Computed values

Task: estimate the r2SCAN+rVV10//rev-vdW-DF2 result for the reaction Cu(hfac)2(g) + 5 H2(g) + 8 O2(g) → Cu(s) + 10 CO2(g) + 12 HF(g) (hfac: hexafluoroacetylacetonate) (remark: this method missed its lab check, putting depositions too far uphill).
Answer: ΔE_elec of reaction -38.42 eV, free energy change of the reaction at 200 °C, 1 bar of each gas -43.73 eV, free energy change of the reaction at 300 °C, 1 bar of each gas -44.95 eV and free energy change of the reaction at 400 °C, 1 bar of each gas -46.17 eV

Q: What does rev-vdW-DF2 give for the reaction Ir(hfac)(CO)2(g) + 15/2 N2O(g) → Ir(s) + 5/2 CF2O(g) + 9/2 CO2(g) + 15/2 N2(g) + HF(g) (hfac: hexafluoroacetylacetonate) (remark: this method missed its lab check, putting depositions too far uphill)?
A: The ΔE_elec of reaction is -18.61 eV, the free energy change of the reaction at 200 °C, 1 bar of each gas is -24.11 eV, the free energy change of the reaction at 300 °C, 1 bar of each gas is -25.16 eV and the free energy change of the reaction at 400 °C, 1 bar of each gas is -26.22 eV.

Q: What does r2SCAN+rVV10//rev-vdW-DF2 give for the reaction Ni(tmeda)Cl2(g) + HCOOH(g) → Ni(s) + tmeda(g) + CO2(g) + 2 HCl(g) (tmeda: tetramethylethylenediamine) (remark: this method missed its lab check, putting depositions too far uphill)?
A: The ΔE_elec of reaction is 1.48 eV, the free energy change of the reaction at 200 °C, 1 bar of each gas is -0.22 eV, the free energy change of the reaction at 300 °C, 1 bar of each gas is -0.52 eV and the free energy change of the reaction at 400 °C, 1 bar of each gas is -0.81 eV.